Relaxed structures from a DFT study of these cases:
- an O vacancy with added N near the interface of SiO2 on Si(001) (model 3)
- an O vacancy near the interface of SiO2 on Si(001) (model 3)

They can include metastable forms and reference structures, such as a clean host or a free molecule. Learned potentials proposed many of the starting structures, and made any amorphous part.

A periodic cell (H6NO68Si133, charge +1), relaxed in r2SCAN:
208
Lattice="10.8886 0 0 0 10.8886 0 0.5359 0.1607 30.0152" pbc="T T T"
O 2.81 8.177 0.146
O 8.317 2.691 0.239
Si 4.396 4.097 0.626
Si 1.655 7.087 0.597
Si 3.932 9.299 0.611
Si 1.28 1.273 0.709
Si 9.134 9.084 0.732
Si 7.245 1.55 0.764
Si 9.432 3.759 0.823
Si 7.447 7.362 0.755
Si 2.813 5.397 1.842
Si 5.572 8.192 1.933
Si 2.829 0.019 1.955
Si 5.671 2.757 2.048
Si 8.318 5.504 1.956
Si 0.085 8.193 1.959
Si 8.294 10.828 2.088
Si 0.039 2.603 2.171
Si 4.221 1.37 3.317
Si 1.481 4.072 3.314
Si 4.215 6.747 3.254
Si 1.452 9.555 3.334
Si 6.978 4.15 3.39
Si 9.707 6.775 3.366
Si 6.834 9.548 3.399
Si 9.624 1.25 3.511
Si 2.843 8.137 4.624
Si 2.845 2.718 4.681
Si 8.284 2.721 4.75
Si 0.152 5.416 4.727
Si 5.549 5.451 4.715
Si 8.27 8.149 4.68
Si 0.138 10.831 4.808
Si 5.522 10.911 4.754
Si 1.493 1.359 6.088
Si 6.904 1.375 6.097
Si 4.194 4.073 6.064
Si 9.669 4.061 6.091
Si 1.508 6.8 6.053
Si 6.919 6.806 6.074
Si 4.164 9.499 6.053
Si 9.621 9.478 6.098
Si 5.544 2.724 7.441
Si 2.845 5.437 7.431
Si 8.284 5.424 7.422
Si 11.004 8.125 7.425
Si 5.546 8.166 7.429
Si 2.826 10.86 7.434
Si 8.272 10.879 7.437
Si 11.014 2.702 7.46
Si 4.189 1.345 8.777
Si 9.632 1.342 8.816
Si 1.486 4.073 8.802
Si 6.917 4.074 8.794
Si 4.203 6.791 8.806
Si 9.65 6.772 8.788
Si 1.457 9.497 8.793
Si 6.902 9.529 8.798
Si 2.857 2.709 10.147
Si 8.27 8.135 10.118
Si 8.252 2.707 10.169
Si 5.577 5.435 10.165
Si 11.002 5.417 10.159
Si 2.819 8.14 10.161
Si 5.535 10.899 10.151
Si 10.992 10.851 10.16
Si 1.491 1.341 11.48
Si 6.86 1.37 11.546
Si 4.224 4.064 11.525
Si 9.612 4.084 11.513
Si 1.476 6.758 11.537
Si 6.935 6.797 11.527
Si 4.191 9.521 11.498
Si 9.605 9.481 11.493
Si 10.994 2.693 12.79
Si 5.563 8.175 12.848
Si 8.194 10.818 12.822
Si 2.889 5.411 12.894
Si 8.282 5.447 12.924
Si 10.94 8.095 12.852
Si 2.83 10.87 12.867
Si 5.548 2.759 12.978
Si 9.579 1.312 14.063
Si 1.445 9.443 14.14
Si 1.465 4.036 14.175
Si 4.242 6.84 14.232
Si 4.237 1.283 14.304
Si 9.643 6.774 14.33
Si 6.887 9.493 14.278
Si 6.959 4.119 14.361
Si 10.937 10.827 15.378
Si 2.504 2.346 15.466
Si 2.785 8.14 15.526
Si 8.395 2.674 15.557
Si 11.089 5.403 15.602
Si 5.708 5.673 15.679
Si 8.298 8.2 15.673
Si 5.574 10.854 15.712
O 1.147 1.185 15.946
Si 10.083 3.713 16.848
Si 7.248 1.169 16.923
Si 1.742 6.584 16.938
Si 3.968 9.588 16.9
Si 9.436 9.817 16.961
O 2.441 2.681 17.117
Si 0.87 2.175 17.349
Si 4.264 4.91 17.286
Si 6.901 7.119 17.269
O 8.354 10.954 17.418
N 2.865 5.58 17.63
H 3.045 10.545 17.58
O 0.946 7.41 18.095
O 6.771 1.991 18.245
H 9.674 4.084 18.21
O 5.027 3.95 18.307
Si 5.355 8.525 18.407
O 9.893 9.113 18.361
O 0.459 1.165 18.526
O 7.578 4.458 18.944
Si 6.38 3.366 18.987
O 9.527 6.501 18.965
Si 10.562 7.76 18.99
Si 7.971 6.038 19.174
O 5.959 9.829 19.221
O 4.805 7.492 19.563
Si 11.019 1.204 20.138
O 9.427 1.171 20.476
O 5.976 3.041 20.492
O 11.047 8.127 20.485
O 0.785 2.59 20.605
Si 5.693 10.39 20.73
O 4.695 0.767 20.823
O 7.714 6.314 20.759
O 0.785 10.747 20.757
O 3.352 2.985 21.009
Si 4.592 7.652 21.175
Si 4.779 2.313 21.305
O 7.113 10.884 21.285
O 1.637 4.959 21.388
Si 10.991 9.435 21.442
Si 1.863 3.347 21.547
O 3.059 7.276 21.512
Si 8.65 0.281 21.615
O 5 9.177 21.56
O 9.424 9.754 21.707
O 5.52 6.643 22.013
Si 7.02 6.091 22.22
Si 2.354 6.066 22.329
O 7.008 4.533 22.681
O 5.23 2.498 22.846
O 0.852 9.152 22.831
O 8.722 1.044 23.025
O 1.574 2.787 23.029
O 3.493 5.232 23.122
O 1.352 6.664 23.435
O 7.721 6.964 23.383
Si 6.225 3.494 23.664
H 1.985 3.195 23.799
Si 0.691 8.031 23.987
O 10.036 7.729 24.25
Si 8.104 1.205 24.508
O 7.222 2.563 24.524
O 5.353 4.378 24.699
Si 3.922 5.116 24.668
Si 8.603 7.205 24.721
O 7.216 10.776 24.888
O 2.75 4.189 25.308
O 4.026 6.574 25.339
O 1.371 8.551 25.336
O 9.349 1.396 25.518
O 8.735 5.794 25.518
O 7.986 8.355 25.687
O 5.463 8.806 25.704
H 2.81 10.577 25.834
Si 6.904 9.542 25.91
O 0.765 2.67 26.146
Si 4.56 7.655 26.426
Si 2.158 9.419 26.453
Si 10.169 2.211 26.642
Si 2.038 3.547 26.61
O 9.362 3.582 26.979
Si 8.973 5.161 26.992
O 3.286 8.413 27.08
O 3.118 2.593 27.333
O 5.284 4.135 27.423
O 6.937 10.18 27.404
O 5.418 6.816 27.526
O 1.633 4.762 27.585
O 1.114 9.947 27.574
O 5.374 1.428 27.737
O 10.183 6.005 27.695
O 7.606 5.328 27.831
O 10.365 1.176 27.881
Si 4.566 2.798 28.014
Si 6.024 5.423 28.098
Si 6.154 0.211 28.481
Si 0.58 5.507 28.553
Si 11.025 10.75 28.58
O 9.91 9.723 29.173
O 1.375 6.71 29.285
H 7.694 7.285 29.338
O 5.104 10.162 29.287
O 7.211 0.903 29.482
O 4.409 3.09 29.602
O 10.916 4.426 29.613
H 2.332 2.368 29.721
O 5.76 5.34 29.705
O 0.938 0.316 29.906

A periodic cell (H6NO68Si133, net moment 1 μB), relaxed in r2SCAN:
208
Lattice="10.8886 0 0 0 10.8886 0 0.5359 0.1607 30.0152" pbc="T T T"
O 2.819 8.193 0.136
O 8.326 2.703 0.24
Si 4.419 4.109 0.634
Si 1.663 7.104 0.595
Si 3.944 9.314 0.607
Si 1.296 1.292 0.712
Si 9.152 9.098 0.743
Si 7.258 1.56 0.77
Si 9.437 3.774 0.832
Si 7.464 7.376 0.763
Si 2.826 5.41 1.835
Si 5.584 8.209 1.931
Si 2.842 0.034 1.957
Si 8.331 5.518 1.968
Si 0.103 8.207 1.967
Si 5.689 2.77 2.057
Si 8.309 10.843 2.094
Si 0.049 2.617 2.174
Si 4.236 1.385 3.323
Si 1.497 4.088 3.313
Si 4.227 6.761 3.251
Si 1.469 9.568 3.341
Si 6.994 4.161 3.4
Si 9.724 6.79 3.375
Si 6.847 9.563 3.402
Si 9.638 1.264 3.517
Si 2.861 8.149 4.631
Si 2.864 2.74 4.685
Si 0.172 5.431 4.733
Si 5.562 5.466 4.714
Si 8.285 8.166 4.686
Si 5.539 0.038 4.76
Si 8.301 2.734 4.76
Si 0.154 10.845 4.812
Si 1.512 1.378 6.083
Si 6.92 1.389 6.109
Si 4.214 4.095 6.074
Si 9.69 4.073 6.096
Si 1.527 6.813 6.065
Si 6.932 6.818 6.071
Si 4.181 9.514 6.057
Si 9.635 9.495 6.107
Si 8.3 5.439 7.418
Si 0.134 8.144 7.433
Si 5.563 8.176 7.428
Si 2.843 10.884 7.431
Si 0.149 2.713 7.461
Si 5.566 2.745 7.451
Si 2.867 5.455 7.45
Si 8.289 10.895 7.453
Si 4.205 1.365 8.779
Si 9.662 1.359 8.825
Si 1.512 4.073 8.809
Si 6.949 4.092 8.803
Si 4.219 6.825 8.825
Si 9.666 6.78 8.785
Si 1.471 9.533 8.793
Si 6.913 9.532 8.8
Si 11.023 5.421 10.145
Si 8.294 8.147 10.12
Si 5.544 10.907 10.142
Si 2.872 2.706 10.171
Si 8.299 2.73 10.181
Si 5.599 5.453 10.165
Si 2.833 8.2 10.17
Si 11.014 10.872 10.185
Si 1.513 1.339 11.538
Si 6.901 1.357 11.506
Si 4.248 4.078 11.517
Si 9.68 4.09 11.543
Si 1.475 6.796 11.496
Si 6.963 6.813 11.528
Si 9.626 9.485 11.506
Si 4.172 9.599 11.536
Si 2.888 5.471 12.827
Si 5.578 8.227 12.801
Si 8.223 10.829 12.826
Si 5.59 2.722 12.914
Si 11.055 2.706 12.868
Si 8.339 5.469 12.918
Si 10.949 8.089 12.868
Si 2.828 10.914 13.002
Si 9.625 1.283 14.092
Si 4.274 6.869 14.148
Si 1.55 4.109 14.187
Si 1.426 9.385 14.222
Si 7.022 4.067 14.252
Si 6.871 9.513 14.262
Si 4.222 1.443 14.364
Si 9.637 6.812 14.385
Si 8.398 2.648 15.537
Si 5.57 5.444 15.489
Si 10.873 10.739 15.468
Si 3.164 3.167 15.646
Si 11.115 5.399 15.619
Si 2.831 8.055 15.583
Si 8.136 8.135 15.709
Si 5.545 10.892 15.66
O 1.088 0.882 16.14
N 4.263 4.434 16.119
Si 10.129 3.64 16.79
Si 7.157 1.211 16.909
Si 3.973 9.61 16.887
Si 1.821 6.445 17.042
Si 9.272 9.783 16.971
O 2.442 2.765 17.108
Si 0.942 2.085 17.214
Si 6.664 6.925 17.212
O 8.242 10.979 17.498
Si 3.979 5.292 17.606
H 3.03 10.532 17.58
O 6.418 2.175 18.024
H 9.712 4.014 18.157
O 1.006 7.221 18.237
O 9.914 9.037 18.292
Si 5.292 8.476 18.396
O 0.531 1.341 18.598
O 4.821 4.376 18.686
O 9.445 6.463 18.879
Si 6.161 3.473 18.972
O 7.496 4.406 18.95
Si 10.527 7.681 18.961
Si 7.888 5.993 19.111
O 5.955 9.732 19.262
O 4.649 7.507 19.576
Si 10.996 1.206 20.147
O 9.386 1.124 20.434
O 5.906 2.917 20.45
O 10.95 8.064 20.475
O 7.681 6.304 20.713
O 0.729 10.693 20.703
O 0.679 2.526 20.85
Si 5.672 10.319 20.754
O 4.639 0.67 20.866
O 3.288 2.882 21.071
Si 4.541 7.618 21.194
Si 4.734 2.225 21.314
O 7.077 10.867 21.305
O 1.629 4.903 21.439
Si 10.938 9.392 21.402
Si 8.624 0.258 21.592
O 3.013 7.25 21.569
O 5.006 9.114 21.62
Si 1.832 3.288 21.665
O 9.381 9.723 21.708
O 5.48 6.569 21.975
Si 6.995 6.054 22.167
Si 2.324 6.027 22.374
O 6.998 4.492 22.624
O 5.226 2.453 22.844
O 0.825 9.105 22.783
O 8.729 1.029 23.002
O 1.62 2.808 23.188
O 3.478 5.209 23.157
O 7.681 6.921 23.354
O 1.314 6.623 23.477
Si 6.229 3.464 23.628
H 2.088 3.241 23.91
Si 0.653 8.016 23.964
O 9.992 7.73 24.217
Si 8.127 1.202 24.485
O 7.238 2.555 24.5
O 5.382 4.362 24.678
Si 3.958 5.109 24.685
Si 8.567 7.186 24.684
O 7.241 10.777 24.891
O 4.079 6.578 25.33
O 1.324 8.561 25.312
O 2.799 4.198 25.367
O 9.378 1.409 25.49
O 8.728 5.785 25.497
O 7.946 8.328 25.661
O 5.445 8.845 25.729
H 2.802 10.558 25.801
Si 6.906 9.548 25.908
O 0.781 2.69 26.18
Si 4.56 7.668 26.429
Si 2.134 9.411 26.425
Si 10.175 2.219 26.633
Si 2.06 3.553 26.65
O 9.353 3.583 26.968
Si 8.976 5.165 26.974
O 3.253 8.394 27.054
O 3.132 2.586 27.369
O 5.287 4.152 27.423
O 6.964 10.184 27.406
O 5.416 6.837 27.539
O 1.661 4.772 27.622
O 1.107 9.957 27.552
O 5.408 1.441 27.728
O 10.198 6.003 27.666
O 7.612 5.349 27.818
O 10.352 1.178 27.869
Si 4.592 2.804 28.022
Si 6.031 5.441 28.099
Si 6.176 0.218 28.479
Si 0.582 5.524 28.557
Si 11.033 10.764 28.571
O 9.93 9.737 29.181
O 1.363 6.737 29.286
H 7.721 7.295 29.343
O 5.114 10.174 29.276
O 7.227 0.908 29.487
O 4.453 3.089 29.611
O 10.906 4.45 29.614
H 2.359 2.406 29.748
O 5.779 5.351 29.706
O 0.97 0.347 29.874

A periodic cell (H6NO68Si133, net moment 1 μB), relaxed in r2SCAN:
208
Lattice="10.8886 0 0 0 10.8886 0 0.5359 0.1607 30.0152" pbc="T T T"
O 2.82 8.202 0.142
O 8.327 2.716 0.236
Si 4.411 4.11 0.626
Si 1.664 7.112 0.593
Si 3.938 9.323 0.622
Si 1.297 1.293 0.703
Si 9.153 9.105 0.747
Si 7.262 1.569 0.764
Si 9.437 3.787 0.827
Si 7.463 7.388 0.766
Si 2.83 5.422 1.833
Si 5.588 8.222 1.937
Si 2.844 0.049 1.962
Si 5.693 2.781 2.048
Si 8.334 5.531 1.966
Si 0.108 8.22 1.966
Si 8.318 10.859 2.092
Si 0.058 2.632 2.162
Si 4.246 1.399 3.317
Si 1.504 4.102 3.307
Si 4.233 6.774 3.253
Si 1.473 9.585 3.342
Si 6.997 4.175 3.395
Si 9.731 6.803 3.369
Si 6.856 9.581 3.4
Si 9.65 1.283 3.513
Si 2.872 8.172 4.629
Si 2.88 2.76 4.674
Si 0.184 5.451 4.725
Si 5.573 5.485 4.716
Si 8.3 8.185 4.679
Si 5.553 0.06 4.755
Si 8.315 2.757 4.754
Si 0.169 10.87 4.814
Si 1.538 1.407 6.078
Si 6.937 1.409 6.102
Si 4.227 4.108 6.071
Si 9.705 4.1 6.09
Si 1.537 6.835 6.056
Si 6.95 6.843 6.067
Si 4.199 9.538 6.054
Si 9.652 9.514 6.099
Si 5.588 2.765 7.449
Si 2.881 5.48 7.435
Si 8.323 5.471 7.416
Si 0.151 8.168 7.429
Si 5.589 8.209 7.424
Si 2.873 10.917 7.428
Si 8.312 10.918 7.441
Si 0.179 2.751 7.45
Si 4.239 1.387 8.792
Si 9.698 1.384 8.794
Si 1.526 4.122 8.813
Si 6.973 4.119 8.792
Si 4.244 6.842 8.797
Si 9.68 6.816 8.793
Si 1.498 9.562 8.773
Si 6.944 9.564 8.803
Si 8.349 2.759 10.144
Si 5.625 5.486 10.147
Si 2.87 8.226 10.131
Si 8.313 8.183 10.139
Si 2.902 2.757 10.154
Si 11.038 5.476 10.165
Si 5.598 10.94 10.164
Si 11.04 10.901 10.158
Si 1.541 1.38 11.489
Si 6.993 1.405 11.505
Si 4.282 4.123 11.508
Si 9.684 4.117 11.54
Si 6.972 6.832 11.536
Si 1.5 6.879 11.49
Si 9.658 9.538 11.506
Si 4.229 9.575 11.512
Si 11.078 2.73 12.833
Si 2.916 5.538 12.794
Si 5.68 2.792 12.881
Si 8.322 5.478 12.928
Si 5.6 8.216 12.855
Si 10.992 8.184 12.883
Si 2.878 10.928 12.89
Si 8.296 10.883 12.866
Si 1.561 4.164 14.105
Si 4.344 1.379 14.198
Si 9.686 1.365 14.157
Si 4.224 6.895 14.222
Si 1.479 9.542 14.21
Si 9.669 6.821 14.314
Si 6.923 9.54 14.269
Si 6.973 4.146 14.362
Si 3.357 3.189 15.219
Si 8.421 2.72 15.59
Si 11.133 5.452 15.557
Si 2.804 8.19 15.566
Si 11.057 10.935 15.553
Si 5.547 5.592 15.652
Si 8.247 8.164 15.664
Si 5.609 10.931 15.673
O 1.229 1.122 16.279
Si 10.155 3.749 16.807
Si 7.293 1.161 16.946
Si 1.814 6.533 16.939
Si 4.016 9.668 16.891
Si 9.451 9.773 16.936
Si 6.778 7.034 17.226
Si 3.4 3.924 17.408
N 3.048 5.527 17.388
O 8.355 10.894 17.416
Si 0.891 2.197 17.474
H 3.109 10.614 17.6
O 2.269 2.875 18.047
O 4.888 3.669 18.033
H 9.691 4.212 18.127
O 0.986 7.195 18.194
O 6.794 1.907 18.308
O 9.955 9.009 18.291
Si 5.331 8.514 18.398
O 11.049 1.269 18.595
O 7.387 4.429 18.848
Si 6.209 3.302 18.879
O 9.436 6.445 18.919
Si 10.544 7.643 18.961
Si 7.87 5.981 19.101
O 5.995 9.752 19.284
O 4.699 7.497 19.529
Si 10.816 1.183 20.186
O 5.74 3.114 20.399
O 9.229 1.099 20.542
O 10.957 8.037 20.478
O 7.634 6.253 20.699
O 0.611 10.695 20.722
O 4.641 0.745 20.753
O 0.57 2.515 20.805
Si 5.61 10.341 20.754
O 3.18 2.868 21.091
Si 4.489 7.624 21.135
Si 4.662 2.283 21.265
O 1.529 4.888 21.449
Si 10.872 9.362 21.403
O 2.969 7.197 21.475
O 6.971 10.805 21.469
Si 1.711 3.27 21.649
O 4.827 9.159 21.55
Si 8.534 0.172 21.683
O 9.298 9.634 21.698
O 5.458 6.649 21.979
Si 6.949 6.063 22.16
Si 2.282 6.012 22.334
O 6.93 4.507 22.628
O 5.193 2.449 22.79
O 0.77 9.113 22.786
O 8.736 0.909 23.098
O 3.448 5.204 23.117
O 1.475 2.79 23.17
O 7.671 6.913 23.341
O 1.318 6.643 23.462
Si 6.176 3.45 23.608
H 1.945 3.222 23.891
Si 0.632 8.017 23.962
O 9.979 7.707 24.232
Si 8.078 1.184 24.537
O 7.2 2.541 24.462
O 5.31 4.313 24.671
Si 3.904 5.094 24.652
Si 8.543 7.177 24.679
O 7.163 10.786 24.951
O 2.726 4.201 25.33
O 4.048 6.553 25.318
O 1.301 8.573 25.307
O 8.699 5.779 25.503
O 9.305 1.417 25.564
O 7.917 8.324 25.65
O 5.409 8.824 25.74
H 2.809 10.545 25.813
Si 6.866 9.526 25.933
O 0.752 2.682 26.197
Si 4.522 7.64 26.423
Si 2.118 9.406 26.425
Si 2.037 3.554 26.638
Si 10.147 2.228 26.672
O 9.343 3.602 27.005
Si 8.968 5.183 26.985
O 3.216 8.365 27.054
O 3.136 2.602 27.338
O 5.312 4.139 27.42
O 6.938 10.142 27.439
O 5.385 6.82 27.534
O 1.655 4.773 27.619
O 1.096 9.968 27.551
O 5.401 1.434 27.728
O 10.199 6.025 27.657
O 7.612 5.38 27.837
O 10.347 1.192 27.91
Si 4.59 2.804 28.01
Si 6.026 5.441 28.099
Si 6.167 0.216 28.489
Si 0.581 5.537 28.549
Si 11.029 10.764 28.582
O 9.925 9.734 29.184
O 1.368 6.745 29.283
H 7.717 7.313 29.347
O 5.097 10.194 29.297
O 7.227 0.914 29.484
O 4.436 3.097 29.6
O 10.899 4.469 29.608
H 2.347 2.387 29.714
O 5.771 5.355 29.705
O 0.969 0.327 29.893

A periodic cell (H6NO68Si133, charge -1), relaxed in r2SCAN:
208
Lattice="10.8886 0 0 0 10.8886 0 0.5359 0.1607 30.0152" pbc="T T T"
O 2.827 8.205 0.132
O 8.336 2.718 0.226
Si 4.42 4.109 0.62
Si 1.67 7.114 0.583
Si 3.945 9.325 0.621
Si 1.31 1.292 0.692
Si 9.166 9.108 0.745
Si 7.271 1.57 0.755
Si 9.445 3.79 0.821
Si 7.476 7.392 0.759
Si 2.841 5.426 1.821
Si 5.602 8.228 1.931
Si 2.857 0.055 1.958
Si 5.708 2.786 2.04
Si 8.348 5.536 1.961
Si 0.122 8.225 1.961
Si 0.071 2.634 2.15
Si 8.332 10.864 2.084
Si 4.246 6.779 3.243
Si 4.263 1.408 3.313
Si 1.519 4.107 3.299
Si 1.487 9.591 3.337
Si 7.013 4.181 3.387
Si 9.746 6.811 3.364
Si 6.872 9.588 3.394
Si 9.665 1.289 3.505
Si 2.892 8.182 4.621
Si 2.904 2.777 4.67
Si 8.335 2.767 4.747
Si 0.204 5.462 4.718
Si 5.592 5.494 4.704
Si 8.32 8.198 4.676
Si 5.574 0.072 4.75
Si 0.188 10.881 4.807
Si 4.219 9.55 6.045
Si 1.56 1.421 6.066
Si 6.96 1.423 6.098
Si 4.256 4.127 6.071
Si 9.728 4.11 6.082
Si 1.559 6.848 6.051
Si 6.967 6.851 6.056
Si 9.673 9.527 6.098
Si 2.897 0.049 7.416
Si 8.339 0.049 7.44
Si 0.207 2.766 7.441
Si 5.621 2.783 7.449
Si 2.911 5.503 7.433
Si 8.345 5.484 7.403
Si 0.179 8.185 7.428
Si 5.612 8.222 7.412
Si 4.265 1.405 8.782
Si 9.731 1.404 8.793
Si 1.562 4.134 8.799
Si 7.014 4.134 8.797
Si 9.704 6.826 8.778
Si 4.265 6.876 8.803
Si 1.525 9.592 8.77
Si 6.966 9.576 8.788
Si 5.621 0.063 10.147
Si 0.184 5.488 10.141
Si 5.649 5.504 10.132
Si 8.343 8.202 10.121
Si 2.898 8.279 10.143
Si 2.929 2.768 10.152
Si 8.404 2.781 10.158
Si 0.185 10.928 10.167
Si 1.574 1.401 11.514
Si 7.024 1.405 11.475
Si 4.308 4.141 11.492
Si 1.512 6.91 11.459
Si 6.998 6.855 11.508
Si 4.248 9.643 11.544
Si 9.688 9.552 11.499
Si 9.772 4.131 11.556
Si 2.925 5.579 12.743
Si 5.716 2.784 12.836
Si 5.62 8.24 12.827
Si 0.287 2.768 12.904
Si 8.38 5.506 12.874
Si 11.02 8.203 12.883
Si 8.325 10.895 12.854
Si 2.91 0.117 12.97
Si 9.729 1.359 14.151
Si 1.704 4.221 14.169
Si 7.048 4.154 14.24
Si 4.261 6.895 14.162
Si 1.517 9.526 14.237
Si 6.936 9.549 14.248
Si 4.353 1.543 14.278
Si 9.677 6.841 14.304
Si 3.628 3.511 15.402
Si 8.43 2.728 15.538
Si 5.426 5.344 15.482
Si 11.14 5.459 15.532
Si 2.827 8.116 15.581
Si 5.588 10.941 15.615
Si 11.03 10.873 15.576
Si 8.188 8.121 15.675
O 1.188 1.053 16.318
Si 10.162 3.74 16.77
Si 7.234 1.192 16.867
Si 4.026 9.655 16.858
Si 1.727 6.527 17.006
Si 9.353 9.765 16.958
Si 6.661 6.903 17.15
O 8.29 10.938 17.377
Si 0.841 2.143 17.49
Si 3.247 3.919 17.624
H 3.106 10.593 17.56
N 2.739 5.47 17.734
H 9.672 4.216 18.079
O 0.829 7.4 18.074
O 6.652 1.94 18.193
O 2.191 2.746 18.171
O 4.727 3.748 18.325
Si 5.305 8.461 18.368
O 9.743 9.062 18.39
O 10.923 1.237 18.586
Si 6.137 3.282 18.926
O 7.34 4.383 18.888
O 9.359 6.439 18.881
Si 10.413 7.683 18.945
Si 7.798 5.95 19.067
O 5.98 9.675 19.298
O 4.646 7.458 19.505
Si 10.767 1.131 20.177
O 5.835 2.943 20.47
O 10.868 7.992 20.477
O 9.187 1.058 20.567
O 7.598 6.238 20.683
O 0.568 10.637 20.698
O 4.605 0.652 20.815
O 0.574 2.428 20.818
Si 5.587 10.256 20.766
O 3.208 2.824 21.098
Si 4.447 7.555 21.107
Si 4.674 2.197 21.301
Si 10.836 9.316 21.401
O 1.506 4.806 21.455
O 2.924 7.137 21.458
O 6.943 10.729 21.495
Si 1.722 3.19 21.64
O 4.807 9.073 21.564
Si 8.499 0.134 21.707
O 9.281 9.61 21.768
O 5.407 6.563 21.949
Si 6.914 6.023 22.134
Si 2.247 5.951 22.318
O 6.918 4.469 22.624
O 5.17 2.399 22.841
O 0.773 9.059 22.766
O 8.69 0.91 23.105
O 3.423 5.168 23.114
O 1.506 2.707 23.168
O 7.614 6.884 23.33
O 1.279 6.581 23.449
Si 6.16 3.428 23.616
H 1.985 3.152 23.874
Si 0.606 7.964 23.936
O 9.943 7.678 24.188
O 7.187 2.544 24.5
Si 8.059 1.182 24.55
Si 3.892 5.082 24.641
Si 8.509 7.156 24.649
O 5.304 4.316 24.669
O 7.146 10.784 24.968
O 2.726 4.186 25.334
O 4.03 6.547 25.3
O 1.257 8.506 25.301
O 8.685 5.767 25.487
O 9.3 1.409 25.565
O 7.898 8.308 25.629
O 5.394 8.818 25.74
H 2.764 10.496 25.736
Si 6.855 9.512 25.931
O 0.75 2.675 26.203
Si 4.504 7.63 26.409
Si 2.085 9.372 26.387
Si 2.037 3.545 26.64
Si 10.142 2.223 26.67
O 9.338 3.599 26.997
Si 8.964 5.181 26.969
O 3.194 8.354 27.034
O 3.138 2.593 27.342
O 5.319 4.128 27.412
O 6.938 10.119 27.443
O 5.368 6.808 27.519
O 1.08 9.965 27.514
O 1.659 4.769 27.617
O 10.203 6.021 27.635
O 5.407 1.425 27.718
O 7.611 5.386 27.825
O 10.342 1.19 27.911
Si 4.597 2.795 28.005
Si 6.025 5.436 28.086
Si 6.174 0.209 28.484
Si 0.582 5.541 28.537
Si 11.036 10.761 28.568
O 9.938 9.732 29.178
O 1.368 6.75 29.27
H 7.731 7.317 29.339
O 5.099 10.197 29.293
O 7.236 0.913 29.472
O 4.451 3.089 29.594
O 10.897 4.474 29.595
H 2.358 2.393 29.707
O 5.773 5.355 29.692
O 1 0.322 29.863
